chalcopyrite copper aluminum telluride, +2.4% uniaxial deformation along [110], cell otherwise fixed; SevenNet-l3i5 (machine-learned potential); strain energy 4.053 meV per atom; applied uniaxial stress (σ > 0 for tension) 1.896 GPa
Rb2Hf2O5 (space group P4/mmm); DFT-PBEsol; bulk modulus B0 96 GPa